We ran r²SCAN+rVV10 on the tetragonal ZrO2(101)/1L-HfS2 interface (remark: this method missed its lab check) and found that its electronic contribution to the film's out-of-plane dielectric constant is 5.11.

When the fcc Co(110)/ZnFe2O4(110) interface is calculated with r²SCAN+rVV10 (remark: this method failed a lab check: work of separation), the work per unit area to separate the interface into two free surfaces is 2.28 J m⁻².

When ZrN(100) deposited on NaI(100) is calculated with r²SCAN+rVV10 with HSE06 band edges (remark: this method failed a lab check: a barrier's change between two metals on one substrate), the Ec − EF at the interface is 0.13 eV and the EF − Ev at the interface is 4.34 eV.

We ran r²SCAN+rVV10 on Ru(0001) in contact with SrO-ended SrTiO3(001) (remark: the interface didn't stay intact) and found that its film–substrate separation is 2.47 Å.

We ran r²SCAN+rVV10 with HSE06 band edges on the Cu3TaSe4(110)/BP(110) heterointerface and found that its VBO (Cu3TaSe4 − BP) is -0.31 eV and its CBO (Cu3TaSe4 − BP) is 0.14 eV.

We ran r²SCAN+rVV10 on the Rh2P(100)/CaHI(001) interface (remark: this method failed a lab check: work of separation) and found that its work per unit area to separate the interface into two free surfaces is 1.03 J m⁻².

We ran r²SCAN+rVV10 on the LaS(100)/BaSrTi2O6(110) [perovskite (100)] interface (remark: this method failed a lab check: work of separation) and found that its work per unit area to separate the interface into two free surfaces is 3.01 J m⁻².

We ran r²SCAN with HSE06 band edges on InTi in contact with a-HfO2 (remark: a learned potential made the glass; doubtful) and found that its EF − Ev at the interface is 4.149 eV.